Ga3NP2 in Imm2, neutral Ga vacancy (next to 1 N), 30-atom cell by AK13 -> total spin magnetic moment of the cell 0.999 Bohr magnetons, largest on-site spin moment 0.267 Bohr magnetons
MgPd₉Cu₂ in P4/mmm, #123, Zn substituting for Cu, on 1 of 8 sublattice sites by PET-OMAD-S (machine-learned potential) -> substitution energy -1.03 eV
Tl2PtCl4Br2 in I4/mmm, Bi substituting for Pt, 1 in 4 by DFT (LDA) (remark: doubtful: it includes the strain energy of another functional's geometry) -> substitution energy -0.47 eV
RbCrO₃Cl in P2₁/c, #14 by DFT-HSE06 -> theoretical largest gap near EF 4.237 eV, theoretical energy gap between occupied and unoccupied states 4.237 eV
Ca₂OS in Pmmn, #59 by DFT-HSE06 -> volume 19.3 Å^3/atom
In₂Al₅P₂As₅ in Cm, #8, neutral Al vacancy (site 1 of 5), pure-element reservoirs, 42-atom supercell by DFT (LDA) (remark: doubtful: it includes the strain energy of another functional's geometry) -> E_f 4.34 eV
hexagonal ZrO, In substituting for Zr (6-fold site), on 1 of 18 sublattice sites by SOGGA -> D(E) averaged from about 0.4 eV below to about 0.4 eV above EF 0.167 states/eV per atom
Cd4ZnSeTe4 in Cm by Stillinger-Weber (force field) -> arithmetic mean of the Voigt and Reuss shear moduli 21.80 GPa, Hill-averaged Young's modulus 56.65 GPa, Voigt-Reuss-Hill Poisson ratio ν_VRH 0.299, longitudinal wave velocity of the polycrystalline aggregate 3.614 km s⁻¹, transverse sound velocity vt of the polycrystalline aggregate 1.934 km s⁻¹, elastic Debye temperature θD 203.7 K
(112̄0) IrCo surface in P6̄m2, #187, 5.3 Å thick by DFT-PBEsol -> work function Φ 5.01 eV
Ba3Sc2TaO9 in P-3m1 by DFT-HSE06 -> D(E) averaged from about 0.4 eV below to about 0.4 eV above EF 0.438 states/eV per atom
(001) orthorhombic CaNbO₃ surface, 8.2 Å thick by r2SCAN+D3(BJ) (remark: doubtful: it includes the strain energy of another functional's geometry) -> surface energy per unit area 1.64 J m⁻²
Cr₃N in P312, #149 by DFT-PBEsol -> D(E) averaged from about 0.4 eV below to about 0.4 eV above EF 0.992 states/eV per atom
UWB₄ in Cmmm, #65 by DFT-r2SCAN (remark: doubtful) -> E_form -0.54 eV atom⁻¹
LaV₆Sn₆ in P6/mmm, #191 by DFT-PBEsol -> D(E) averaged from about 0.4 eV below to about 0.4 eV above EF 0.686 states/eV per atom
La2Sc3 in R-3m by PET-OMat-S (machine-learned potential) -> volume 28.9 Å^3/atom
Co2AgAl3 in P4/mmm by DFT-r2SCAN -> D(E) averaged from about 0.4 eV below to about 0.4 eV above EF 0.433 states/eV per atom, arithmetic mean of the Voigt and Reuss shear moduli 71.32 GPa, Hill-averaged Young's modulus 184.4 GPa, C11 283.1 GPa, C12 75.50 GPa, C13 125.3 GPa
L12 Ni3Fe in Pm-3m, Be substituting for Ni, 1 in 24 by DFT-HSE06 -> D(E) averaged from about 0.4 eV below to about 0.4 eV above EF 0.214 states/eV per atom, spin polarisation near the Fermi level 3.21 %, largest on-site spin moment 3.505 Bohr magnetons
(101̄0) Y₃CuAl₃Ge₂ surface in P6̄2m, #189, 6.0 Å thick by DFT-r2SCAN (remark: doubtful: it includes the strain energy of another functional's geometry) -> surface energy per unit area 1.18 J m⁻²
GaAlSeS in P3m1, #156, 2D slab, 4-layer slab by r2SCAN+D3(BJ) (remark: doubtful) -> E_vac − E_VBM 3.90 eV
ordered Ga₀.₂₅Al₀.₇₅As in R3m, #160, neutral As vacancy (site 8 of 8), periodic cell with 48 atoms by DFT-r2SCAN -> theoretical largest gap near EF 0.378 eV, theoretical energy gap between occupied and unoccupied states 0.000 eV [observed: undoped Ga0.25Al0.75As (alloy, F-43m): band gap = 2.0 eV (300 K, indirect, Schottky barrier photoresponse)]
Fe₅Ni₃Ir₃Ga in C2, #5 by DFT-HSE06 (remark: doubtful: it includes the strain energy of another functional's geometry) -> E_form -0.21 eV atom⁻¹
Cd₂Zn₂STe₃ in Amm2, #38, Se substituting for Te (site 2 of 2), on 1 of 12 sublattice sites by DFT-PBEsol -> theoretical largest gap near EF 0.373 eV, theoretical energy gap between occupied and unoccupied states 0.373 eV
Y₃Pd₁₂In in P4/mmm, #123, Hf substituting for Y (site 2 of 2), on 1 of 6 sublattice sites by MACE-MPA-0 (machine-learned potential) -> substitution energy -0.33 eV
Sc₄GeO₈ in C2/m, #12, neutral O vacancy (next to 2 Ge and 1 Sc), pure-element reservoirs, 26-atom supercell by SevenNet-l3i5+D3(BJ) (machine-learned potential) -> E_f 4.53 eV